Computed values

* monoclinic ZrO2 (space group P21/c), Ge on Zr's site next to a vacancy of O, charge -2, on the O site with 3 Zr at 2.05 to 2.16 Å, atom: Zr with 6 O at 2.05 to 2.30 Å, 2.2 Å from the defect: r2SCAN ΔSCF (remark: such values missed their lab check, which had only other elements; less sure, as charge may have moved towards the hole) core-level Zr 3d binding-energy shift (relative to the perfect crystal) -1.53 eV, final-state (screening) part of the Zr 3d shift (relative to the perfect crystal) -0.71 eV
* HfZrO4 (space group Pc), vacancy of O next to interstitial H, polar orthorhombic phase, Hf and Zr in alternate (001) planes, charge -1, on the O site with 2 Hf at 2.13 to 2.25 Å and 2 Zr at 2.13 to 2.26 Å, atom: Zr with 1 H at 2.08 Å and 6 O at 2.13 to 2.26 Å, 2.0 Å from the defect: r2SCAN ΔSCF (remark: such values missed their lab check, which had only other elements) core-level Zr 3d binding-energy shift (relative to the perfect crystal) -1.63 eV, initial-state part of the Zr 3d shift (relative to the perfect crystal) -0.80 eV, final-state (screening) part of the Zr 3d shift (relative to the perfect crystal) -0.83 eV
* o-Hf0.5Zr0.5O2(100)/a-SiO2 heterostructure, Zr atom (bonded to 1 H at 1.99 Å and 7 O at 2.07 to 2.44 Å; bonded to the added H; 3.6 Å into the orthorhombic Hf0.5Zr0.5O2 from the interface) at interstitial H (charge -1; 3.4 Å into the orthorhombic Hf0.5Zr0.5O2 from the interface) in a stack: PBEsol ΔSCF on HSE06 geometries (remark: atoms' shifts narrowly missed their lab check; one small model of the interface; the alloy is an ordered stand-in) core-level Zr 3d binding-energy shift (relative to the same atom without the defect) -0.54 eV, initial-state part of the Zr 3d shift (relative to the same atom without the defect) -0.39 eV, final-state (screening) part of the Zr 3d shift (relative to the same atom without the defect) -0.15 eV
* amorphous SiO2 with an amorphous ZrO2 overlayer, Zr atom (bonded to 8 O at 2.04 to 2.53 Å; 2.1 Å into the amorphous ZrO2 from the interface) in a stack: PBEsol ΔSCF on HSE06 geometries (remark: atoms' shifts narrowly missed their lab check; one small model of the interface) core-level Zr 3d binding-energy shift (relative to the mean line inside the amorphous ZrO2) 0.29 eV, initial-state part of the Zr 3d shift (relative to the mean line inside the amorphous ZrO2) 0.30 eV, final-state (screening) part of the Zr 3d shift (relative to the mean line inside the amorphous ZrO2) -0.01 eV
* amorphous Al2O3 with an amorphous ZrO2 overlayer, Zr atom (bonded to 5 O at 1.97 to 2.26 Å and 1 H at 1.97 Å; bonded to the added H; 0.9 Å into the amorphous ZrO2 from the interface) at interstitial H (charge -1; 0.1 Å into the amorphous Al2O3 from the interface) in a stack: r2SCAN ΔSCF on HSE06 geometries (remark: atoms' shifts narrowly missed their lab check; one small model of the interface) core-level Zr 3d binding-energy shift (relative to the mean line inside the amorphous ZrO2 without the defect) -0.38 eV